Simulation summary

AgCdCr2V2Se8 in Imm2 was studied in r2SCAN+rVV10, where its energy of formation equals -0.8 eV/atom.